Simulation summary

- Cmcm CrB(010) on P-3m1 Ge2Sb2Te5(0001): r2SCAN+rVV10 shortest distance across 2.45 Å, interface dipole -0.24 eV
- TiAlN₂ (001) [rock salt (100)]/tin dioxide (110): r2SCAN+rVV10 shortest distance across 1.88 Å, interface dipole -3.87 eV
- PrPt₂ (100)/KPrS₂ (101̄4): r2SCAN+rVV10 shortest distance across 2.40 Å, interface dipole 1.33 eV
- cubic tantalum nitride (100)/ferroelectric orthorhombic zirconia (100): r2SCAN+rVV10 shortest distance across 2.06 Å, interface dipole -1.21 eV
- ThNi₂ (101̄1)/silicon carbide (110) [F4̄3m]: r2SCAN+rVV10 shortest distance across 2.03 Å, interface dipole -1.87 eV
- zirconium monosulfide (001)/AlGaAs₂ (001) [zincblende (100)]: r2SCAN+rVV10 shortest distance across 2.71 Å, interface dipole -1.49 eV
- P-3m1 Sb2Te(0001) on Cmc21 Ag2GeS3(010): r2SCAN+rVV10 shortest distance across 2.59 Å, interface dipole -0.88 eV
- Pd₃Te₂ (110)/trigonal lanthanum oxide (0001): r2SCAN+rVV10 shortest distance across 2.21 Å, interface dipole 0.94 eV
- niobium triselenide (001)/AlGa₃N₄ (010) [wurtzite (11-20)]: r2SCAN+rVV10 shortest distance across 2.06 Å, interface dipole -0.15 eV
- TbMg (100)/lead zirconate (001): r2SCAN+rVV10 shortest distance across 2.20 Å, interface dipole 0.27 eV
- tantalum carbide (100)/Zr₃GeO₈ (001): r2SCAN+rVV10 shortest distance across 2.10 Å, interface dipole -0.78 eV
- zirconium diboride (0001)/ceria (111): r2SCAN+rVV10 shortest distance across 2.02 Å, interface dipole 0.21 eV
- PtSb (101̄0)/molybdenum diselenide (0001): r2SCAN+rVV10 shortest distance across 3.37 Å, interface dipole 0.01 eV
- osmium (0001)/NaScO₂ (0001): r2SCAN+rVV10 shortest distance across 2.99 Å, interface dipole 3.37 eV
- Pm-3m VIr3(110) on P4mm PbTiO3(100): r2SCAN+rVV10 shortest distance across 2.09 Å, interface dipole 0.42 eV
- Gd₂BiO₂ (001)/cubic zirconia (110): r2SCAN+rVV10 shortest distance across 2.03 Å, interface dipole 2.08 eV